crystal	system	theory	remark	E_sol(N), HF and NH3 consumed, H2O released [eV per N]	size of the change in the vacuum-level discontinuity caused by doping [eV]
freestanding ZrO2 membrane with (001) faces and 6 cation layers, derived from the monoclinic P21/c polymorph	2×1 cell, bare, doped with 1 N for O and 1 F for O per 54 Å² cell, dopants in the middle layers	PBEsol on r2SCAN+rVV10 geometries	not checked against measurements	1.690	0.11